DFT results

IrCl(CO)3 + Zn → Ir(CO)3 + ZnCl reaction with all species adsorbed on Ir(111) | rev-vdW-DF2 | Ir-Cl distance in the transition state (breaking bond): 3.26 Å | Cl-Zn distance in the transition state (forming bond): 2.80 Å | magnitude of the transition state's imaginary frequency (rigid slab): 26 cm-1 | net Bader charge on the adsorbate in the transition state: -0.17 e
IrCl(CO)* dissociation to Ir(CO)* + Cl* on the IrAl(110) surface exposing both Al and Ir | rev-vdW-DF2 | Ir-Cl distance in the transition state (breaking bond): 2.92 Å | magnitude of the transition state's imaginary frequency (rigid slab): 29 cm-1 | net Bader charge on the adsorbate in the transition state: -1.42 e | zero-point correction to the forward barrier: -0.01 eV